Simulation summary

[DFT (r2SCAN)] tetragonal ordered GaP0.5Sb0.5 (I-42d): formation energy per atom = -0.3 eV per atom
[r²SCAN+rVV10] rhombohedral Y4Zn3Sn (R-3m): formation energy per atom = -0.5 eV per atom
[DFT (r2SCAN)] monoclinic YAl3O6 (C2/c): formation energy per atom = -3.5 eV per atom
[r²SCAN+SOC] La4Ag3Sn (I4/mmm) (remark: doubtful: it includes the strain energy of another functional's geometry): formation energy per atom = -0.4 eV per atom
[PET-MAD-S 1.6 (machine-learned potential)] monoclinic BeCu3Se2Te2 (C2): formation energy per atom = -0.3 eV per atom
[DFT (LDA)] orthorhombic BaSrNi2Zn2Ge4 (C222): formation energy per atom = -0.5 eV per atom
[DFT (r2SCAN)] tetragonal ReCr2O6 (P4_2/mnm): formation energy per atom = -2.1 eV per atom
[rVV10] InGaSTe (R3m), sheet, 1 layer: formation energy per atom = -0.4 eV per atom
[HSE06+D3(BJ)] monoclinic ZrVSe4 (P2/m) (remark: doubtful: it includes the strain energy of another functional's geometry): formation energy per atom = -1.1 eV per atom
[PBEsol+D3] orthorhombic InGaSSe (Pmn2_1) (remark: doubtful: it includes the strain energy of another functional's geometry): formation energy per atom = -0.6 eV per atom
[PET-OMat-S (machine-learned potential)] tetragonal WMn2Ga (P4/mmm): formation energy per atom = -0.1 eV per atom
[PET-MAD-S 1.6 (machine-learned potential)] rhombohedral ordered W0.6Mo0.4 (R-3m): formation energy per atom = 0.0 eV per atom
[DFT-PBEsol] monoclinic Al5GaPAs2Sb3 (Cm): formation energy per atom = -0.2 eV per atom
[SevenNet-0 (machine-learned potential)] monoclinic SiC3O8 (C2): formation energy per atom = -1.3 eV per atom
[DFT (r2SCAN)] tetragonal Mg5Pt3 (I4/mcm): formation energy per atom = -0.7 eV per atom
[WC] monoclinic Al5PSb2As2 (Cm): formation energy per atom = -0.3 eV per atom
[DFT-PBEsol] hexagonal Au5Ag (P-62m): formation energy per atom = 0.0 eV per atom
[hybrid DFT (HSE06)] monoclinic MgAu8Ga2 (C2/m) (remark: doubtful: it includes the strain energy of another functional's geometry): formation energy per atom = -0.2 eV per atom
[DFT (r2SCAN)] Ti4CdAg (Pmmn): formation energy per atom = -0.1 eV per atom
[BEEF-vdW] tetragonal Sc3RhNi2 (P4/mmm) (remark: doubtful: it includes the strain energy of another functional's geometry): formation energy per atom = -0.7 eV per atom
[DFT-PBEsol] monoclinic Ca4Zn2Cd2As3P (Pm): formation energy per atom = -0.7 eV per atom
[SevenNet-0 (machine-learned potential)] Ni3CN (Cmcm): formation energy per atom = 0.4 eV per atom
[SevenNet-0 (machine-learned potential)] tetragonal Pd4NiAl5 (P4/mmm): formation energy per atom = -0.9 eV per atom
[PET-OMat-S (machine-learned potential)] orthorhombic Hf3Co4Ge2Si2 (Immm): formation energy per atom = -0.7 eV per atom
[DFT (r2SCAN)] cubic ordered Mg0.5Zn0.5Sc (Fm-3m): formation energy per atom = -0.2 eV per atom
[DFT-PBEsol] Y2Sc8AlGaN12 (Cm) (remark: doubtful: it relaxed to a cell whose proportions differ from the given one's by over 8%): formation energy per atom = -1.8 eV per atom
[r²SCAN+D3(BJ)] orthorhombic Cu4In4Se7S (Imm2) (remark: doubtful: it includes the strain energy of another functional's geometry): formation energy per atom = -0.6 eV per atom
[PET-OMat-S (machine-learned potential)] tetragonal Hf4NbC5 (I4/m): formation energy per atom = -0.9 eV per atom
[DFT (r2SCAN)] tetragonal YNbSi (I4/mmm): formation energy per atom = -0.7 eV per atom
[DFT-PBEsol] cubic KReF6 (Fm-3m): formation energy per atom = -2.4 eV per atom
[DFT-PBEsol] orthorhombic CoAgAl2 (Cmme): formation energy per atom = -0.3 eV per atom
[DFT (r2SCAN)] trigonal ordered Zr1.75Ti0.25O (P3m1): formation energy per atom = -1.9 eV per atom